We ran MVS on TiRh<sub>3</sub> in Pm-3m, no. 221 ((110) biaxial strain, ε = +2.4%) (remark: doubtful: the k-mesh, or the interpolation on it, may be too coarse) and found that its density of states N(E) averaged over approximately E<sub>F</sub> ± 0.2 eV is 0.993 states/eV per atom. We ran r²SCAN on MnPt<sub>4</sub>Cu<sub>3</sub> in Pmmm, no. 47 and found that its density of states N(E) averaged over approximately E<sub>F</sub> ± 0.2 eV is 0.564 states/eV per atom, its spin polarization ratio near the Fermi energy is 16.07 % and its largest local spin magnetic moment μ<sub>spin</sub> is 4.072 Bohr magnetons. When ordered Nb<sub>3</sub>Ga<sub>0.5</sub>Al<sub>0.5</sub> in P-6m2, no. 187 is calculated with GGA-PBEsol, the density of states N(E) averaged over approximately E<sub>F</sub> ± 0.2 eV is 1.353 states/eV per atom. When SnGe<sub>8</sub>C in R3m, no. 160 is calculated with r2SCAN+rVV10 (remark: doubtful: the k-mesh, or the interpolation on it, may be too coarse), the density of states N(E) averaged over approximately E<sub>F</sub> ± 0.2 eV is 0.078 states/eV per atom. When La<sub>5</sub>As<sub>4</sub>Bi in I4/mmm, no. 139 is calculated with HSE, the density of states N(E) averaged over approximately E<sub>F</sub> ± 0.2 eV is 0.041 states/eV per atom. When Mg<sub>2</sub>ScAg in I4/mmm, no. 139 is calculated with r²SCAN, the density of states N(E) averaged over approximately E<sub>F</sub> ± 0.2 eV is 0.496 states/eV per atom. When V<sub>2</sub>Cr<sub>2</sub>Al<sub>5</sub> in Immm, no. 71 is calculated with LDA, the density of states N(E) averaged over approximately E<sub>F</sub> ± 0.2 eV is 1.054 states/eV per atom and the largest local spin magnetic moment μ<sub>spin</sub> is 0.000 Bohr magnetons. When Ir6NiRu in Cmmm (+2.4% biaxial strain in the (001) plane) is calculated with GGA-PBEsol (remark: doubtful: the average over energy may be far from the value at the Fermi level itself, and can even change the other way), the density of states N(E) averaged over approximately E<sub>F</sub> ± 0.2 eV is 1.141 states/eV per atom.